Computed values

At the r²SCAN level, the asymmetric 35.4° grain boundary (1 -4 1)/(-11 -4 5) (Σ27) in fluorite AuAl2 shows a radius of the largest empty sphere, measured to the nearest nucleus of 2.60 Å. At the r²SCAN level, an O atom (bonded to 1 In and 2 Ga; 2.09 Å from the defect) at an O vacancy (charge +2; the missing O was bonded to 2 In, 1 Ga and 1 Zn; nearest metals Ga at 2.1 Å, In at 2.2 Å, In at 2.7 Å, Zn at 2.9 Å and Ga at 3.1 Å) in low-density a-InGaZnO4 (ρ = 4.75 g/cm³) (remark: not checked against measurements; a learned potential made the glass; includes a lasting rearrangement of the glass; without the cell's charged background, about 0.2 eV higher per unit of positive charge; with the core hole its sign may differ) shows an initial-state O 1s core-level shift (CLS) from the mean O binding energy in the defect-free film of 0.62 eV and an initial-state O 1s core-level binding energy shift relative to the same atom in the defect-free structure of 0.63 eV. At the r²SCAN level, a pair made of a missing silicon atom and phosphorus incorporated on the carbon sublattice in 4H-carborundum (on the hexagonal site of Si and the quasi-cubic site of C, net spin 0 μB at charge -1 and 1 μB at charge -2, in a metastable form at charge -2) (remark: the same atoms are lower as another defect; such barriers missed their lab check, and real ones can be far lower) shows a classical e⁻ capture barrier (CCD curve crossing, q_initial = -1) of 0.00 eV, a ΔE_b for e⁻ capture (Marcus), initial charge state -1 of 0.00 eV and a Marcus barrier for hole capture in charge state -2 of 1.65 eV. At the ωB97X-D3(BJ) level, gaseous SiH2Br⁺ (singlet, cation of: bromosilyl radical) shows a net atomic charge of silicon in the Hirshfeld scheme of 0.73 e, a partial charge per H atom (Hirshfeld) of 0.03 e and a net atomic charge of bromine in the Hirshfeld scheme of 0.21 e. At the B2GP-PLYP-D3(BJ)//ωB97X-D3(BJ) level, Cl⁻ formation from gas-phase WCl by electron attachment with loss of atomic W (remark: not checked against measurements; a ground state's spin is unsure) shows a thermochemical threshold at 0 K of 0.82 eV. At the r2SCAN-D4//ωB97X-D3(BJ) level, the gas-phase dissociative ionization e⁻ + HF → F⁺ + H + 2 e⁻ (remark: not checked against measurements) shows a thermochemical threshold at 0 K of 23.21 eV. According to PBEsol on r2SCAN+rVV10 geometries, a missing O atom at the 180° domain boundary on (10-10) in wurtzite-phase ZnO (the zigzag inversion boundary IDB*, charge +2, one defect per 101 Å² of wall, wall moving held flat) (remark: not checked against measurements) has an energy barrier for moving the defect-free domain wall over the same wall area of 1.460 eV. At the B3LYP-D4/C-PCM with no outer waters level, [Cu(C2H8N2)2(H2O)2]2+ in water (octahedral, doublet, ligand bound by 4 amine N; ligand, in any protonation state: ethylenediamine) shows a highest harmonic vibrational frequency of 3847 cm^-1.